First-principles data

| compound | symmetry | system | method | remark | E$_{surf}$ [J m⁻²] |
|---|---|---|---|---|---|
| LiAg$_2$Ga(110) slab | Fm-3m | 8.8 Å film | PBE | doubtful: it includes the strain energy of another functional's geometry | 0.8 |
| PdFe$_3$(110) slab | Fm-3m | 4.1 Å film | SevenNet-l3i5 (machine-learned potential) | - | 1.4 |
| hexagonal chromium disilicide(0001) slab | - | 10.6 Å film | PBEsol | doubtful: it includes the strain energy of another functional's geometry | 2.1 |
| CrB-type calcium monosilicide(100) slab | - | 9.0 Å film | r²SCAN | doubtful: it includes the strain energy of another functional's geometry | 1.1 |
| C40 tungsten silicide(0001) slab | - | 6.6 Å film | rVV10 | doubtful: it includes the strain energy of another functional's geometry | 2.1 |
| Fe$_2$PtNi(110) slab | Pmmm | 6.4 Å film | PET-OMat-S (machine-learned potential) | - | 1.9 |
| CaCoNiAs2 | I-4m2 | (100) surface, 6.0 Å film | PET-OMat-S (machine-learned potential) | - | 0.9 |
| Sn$_2$SiC(11-20) slab | R3m | 5.8 Å film | LDA | - | 0.8 |